| compound | symmetry | theory | states at Fermi level with spin-orbit coupling [per eV per atom] |
|---|---|---|---|
| SrAuZn2Si | Imm2 | r²SCAN | 0.32 |